First-principles data

W3V (Immm) / PBEsol / resistivity ρ at 300 K: 4.1 uOhm cm